{"formula": "cubic cesium dysprosium copper chloride Cs2DyCuCl6", "sg": "Fm-3m", "xc": "PBEsol", "mean density of states in a window of roughly ±0.2 eV centred on EF [states/eV per atom]": 0.773, "near-EF spin polarization [%]": -99.92, "largest atomic spin magnetic moment [μ_B]": 4.662}
{"formula": "iron chloride FeCl2", "case": "sheet", "xc": "PBE", "mean density of states in a window of roughly ±0.2 eV centred on EF [states/eV per atom]": 0.838, "near-EF spin polarization [%]": -100, "largest atomic spin magnetic moment [μ_B]": 3.488}
{"formula": "orthorhombic rhenium carbide Re3C", "sg": "Cmcm", "case": "in the unit cell of Re3B", "xc": "LDA (VWN)", "mean density of states in a window of roughly ±0.2 eV centred on EF [states/eV per atom]": 0.437}
{"formula": "Sn2Si2Ge3C", "sg": "Cm", "case": "+3% biaxial strain in the (100) plane", "xc": "PBE", "unit-cell edge length a [Å]": 14.76, "cell parameter along the b axis [Å]": 3.997, "length of lattice vector c [Å]": 7.158, "volumetric mass density [g/cm^3]": 4.690, "mean nearest-neighbor separation [Å]": 2.321, "minimum distance from C to its nearest neighbors [Å]": 2.083}
{"formula": "MoFeIn", "sg": "I4mm", "case": "on the lattice of MoFeAl", "xc": "RPBE", "computed energy band gap [eV]": 0.00}
{"formula": "HfNi12Ga3", "sg": "P4/mmm", "case": "-1% biaxial strain in the (001) plane", "xc": "LDA", "largest atomic spin magnetic moment [μ_B]": 0.013, "E_strained − E_unstrained [meV atom⁻¹]": 1.670, "direction-averaged in-plane stress σip (positive for tension) [GPa]": -2.247}
{"formula": "triclinic ordered Hf0.25Zr0.75O2", "sg": "P1", "xc": "MACE-MPA-0+D3(BJ) (machine-learned potential)", "lowest optical-branch frequency at the BZ center (negative for an imaginary mode) [cm-1]": 93.34}
{"formula": "LiAlS2", "sg": "P3m1", "case": "-1.5% biaxial strain in the (0001) plane", "xc": "GW (G₀W₀@PBE)", "computed energy band gap [eV]": 3.39}
{"formula": "monoclinic KYAg8 intermetallic", "sg": "C2/m", "case": "biaxially strained by -1.5% in the (001) plane", "xc": "PBEsol", "mean density of states in a window of roughly ±0.2 eV centred on EF [states/eV per atom]": 0.346}
{"formula": "orthorhombic ordered Ta0.5Nb0.5As0.5P0.5", "sg": "Imm2", "case": "[100] axis strained uniaxially by -1%", "xc": "PBE", "unit-cell edge length a [Å]": 3.341, "cell parameter along the b axis [Å]": 3.448, "length of lattice vector c [Å]": 11.61, "volumetric mass density [g/cm^3]": 9.427, "mean nearest-neighbor separation [Å]": 2.557, "minimum distance from Ta to its nearest neighbors [Å]": 2.565}
{"formula": "hexagonal tin iron germanide SnFe3Ge2", "sg": "P-6m2", "case": "ferromagnetic configuration", "xc": "PBEsol", "unit-cell edge length a [Å]": 4.963, "length of lattice vector c [Å]": 4.235, "volumetric mass density [g/cm^3]": 7.931, "mean nearest-neighbor separation [Å]": 2.473}
{"formula": "monoclinic lanthanum lead tin sulfide La2PbSnS6", "sg": "P21/c", "case": "[100] axis strained uniaxially by -3.6%", "xc": "PBEsol", "maximum first-shell Sn–neighbour separation r_max [Å]": 2.808, "average strain perpendicular to the loading direction [%]": 1.211}
{"formula": "rhombohedral GeZrCSn", "sg": "R3m", "xc": "LDA", "mean density of states in a window of roughly ±0.2 eV centred on EF [states/eV per atom]": 0.373, "average band velocity magnitude at EF [10⁵ m/s]": 7.165}
{"formula": "trigonal ordered In0.5Ga0.5S", "sg": "P-3m1", "xc": "PBE+D3(BJ)", "harmonic mean of the directional hole effective masses [m₀]": 0.320, "VRH shear modulus G [GPa]": 18.39, "isotropic Young's modulus in the Voigt–Reuss–Hill (VRH) scheme [GPa]": 46.15, "elastic constant C11 [GPa]": 87.90, "elastic constant C12 [GPa]": 26.16}
{"formula": "trigonal ordered WS0.5Se1.5", "sg": "P3m1", "xc": "PBE+D3(BJ)", "unit-cell edge length a [Å]": 3.245, "length of lattice vector c [Å]": 12.61, "volumetric mass density [g/cm^3]": 9.197, "mean nearest-neighbor separation [Å]": 2.493}
{"formula": "cubic ordered PbSe0.25S0.75", "sg": "Pm-3m", "case": "biaxially strained by -1.2% in the (001) plane", "xc": "PET-OMat-S (machine-learned potential)", "V/N [Å³/atom]": 27.3}